Computed values

* Al3B2As5 (space group R3m, #160): PET-MAD-S 1.6 (machine-learned potential) heat of formation -0.18 eV/atom
* Ag3PS4 (space group I-42m): SevenNet-0 (machine-learned potential) heat of formation -0.18 eV/atom